Calculated properties

With r²SCAN+rVV10, we obtain for 1H-WS2 monolayer, free-standing, with two side-by-side S vacancies in the upper S plane and one W atom (at its adsorption site for approach from above) (remark: this method missed its lab check) a Δz from the sheet mid-plane (positive upward) of 1.77 Å.
Calculations on BaPdAs2 (space group Cmcm) (r2SCAN structure, axes c < a < b) with LAK yield a ballistic-limit conductance per cross-sectional area, current crossing the (001) plane of 0.395 ×10¹⁵ S/m², a ballistic-limit conductance per cross-sectional area, current crossing the (100) plane of 0.327 ×10¹⁵ S/m², a ballistic-limit conductance per cross-sectional area, current crossing the (010) plane of 0.145 ×10¹⁵ S/m², a ballistic-limit conductance per cross-sectional area, current crossing the (110) plane of 0.320 ×10¹⁵ S/m², a ballistic-limit conductance per cross-sectional area, current crossing the (101) plane of 0.389 ×10¹⁵ S/m² and a ballistic-limit conductance per cross-sectional area, current crossing the (011) plane of 0.386 ×10¹⁵ S/m².
With r²SCAN-D4//ωB97X-D3(BJ), we obtain for the gas-phase ligand exchange Cu(dmap)2 + AlH3 → CuH(dmap) + AlH2(dmap) (dmap: 1-dimethylamino-2-propoxide) (remark: not checked against measurements) an enthalpy of reaction at 298 K of -92.1 kJ/mol.
With PBEsol, we obtain for randomly distributed Si vacancies in TiSi (space group Pnma) (Si-site fraction 24%, overall site fraction 12.0/100) (remark: the lattice partly rebuilt itself on relaxing; a cell changed shape, which a film might not allow; not fully relaxed) a crystallographic density Dx of 4.18 g/cm³ and a volume change relative to the perfect crystal with the same number of lattice sites (uncertainty at least 0.5 percentage points) of -5.4 %.
With r²SCAN on rescaled PBEsol geometries, we obtain for an unsupported (111) film with a thickness of 0.41 nm, made of AlCo (space group Pm-3m) (5-layer slab, Al-terminated on both sides) (remark: this method missed its lab check on elements' work functions) a workfunction ϕ of 4.68 eV.
Calculations on HfCl4 adsorbed at the fluorinated (-111) face of monoclinic ZrO2, 18.0 F per square nanometre (molecular adsorbate, areal density 0.75 nm⁻²) with RPA@PBEsol//r²SCAN+rVV10 (remark: not checked against measurements; the surface is metastable, as it has a lower form; a bond of the surface opens) yield an adsorbate binding energy Eb (more negative = stronger binding) of -0.76 eV.
With rev-vdW-DF2//r²SCAN+rVV10, we obtain for SiH2 adsorbed on amorphous SiO2 with 4.1 OH per nm² (coverage 0.69 per nm², intact) (remark: the same calculation in r2SCAN+rVV10 missed its lab check; one small patch, and a learned potential made the glass; the surface is metastable, as it has a lower form; at best metastable, as a reacted form is lower in r2SCAN+rVV10) an adsorbate binding energy Eb (more negative = stronger binding) of -1.18 eV.
Calculations on HgPdLa (space group P-62m) (at the r2SCAN equilibrium geometry) with HSE06 + Boltzmann transport with a constant mean free path (remark: not checked against measurements) yield a [ρ(B) − ρ(0)]/ρ(0) (orbital, B ⊥ J, mean of three axes, Bλ = 100 T nm) of 2.9 %, a [ρ(B) − ρ(0)]/ρ(0) (orbital, B ⊥ J, mean of three axes, Bλ = 1000 T nm) of 67 %, a longitudinal orbital MR ratio [ρ(B) − ρ(0)]/ρ(0) at Bℓ = 100 T nm, three-axis mean of 1.2 % and a longitudinal orbital MR ratio [ρ(B) − ρ(0)]/ρ(0) at Bℓ = 1000 T nm, three-axis mean of 26 %.
With r²SCAN + T-matrix and Boltzmann transport, we obtain for a Na-for-Si substitution in 4H-SiC (space group P6_3mc) (4H, Si(k) site, neutral charge state, 3 unpaired electrons, direction-averaged) (remark: this method missed its lab check; leaves out scattering by the defect's spin or reorientation; the change in the bonds probably reaches beyond the atoms calculated; rough, as it's largely extrapolated to long waves) a lattice thermal conductivity at 300 K for a defect concentration of 1 × 10²¹ cm⁻³ of 66.8 W/(m·K).
Calculations on a vacancy on the O sublattice of GaInZnO4 (space group R3m) (ordered model, O site with 3 Ga and 1 Zn neighbors, q = +2, defect density 1e20 cm⁻³, without phonon-carrier scattering, isotropic average) with HSE06 (partly with r²SCAN force constants) + T-matrix and Boltzmann transport (remark: the same calculation in r2SCAN missed its lab check on dopants that give free carriers; the defect's scattering is probably a little low; the change in the bonds probably reaches beyond the atoms calculated; the real, disordered material conducts heat much less well; probably a little high, from the phonon mesh; a lower structure may have been missed; this charge state may not be the stable one) yield a κL reduction at 300 K of 19 % and an increase in thermal resistivity at 300 K of 9.5 m K/kW.
Calculations on the gas-phase ion-pair formation e⁻ + InHMe → InH⁺ + CH3⁻ + e⁻ with PBE0-D3(BJ)//ωB97X-D3(BJ) (remark: not checked against measurements) yield a thermodynamic threshold energy at 0 K of 9.15 eV.
Calculations on layered hexagonal Al0.67Sc0.33N (layers constrained to be planar) doped with 6.25% Mg on the cation sublattice and charge-compensated by 2.08% vacancies on the N sublattice (σ = 0, single SQS configuration, Al29Sc16Mg3N47) with r2SCAN (remark: not checked against measurements) yield a unit-cell parameter a of 3.461 Å and a cell parameter c of 4.288 Å.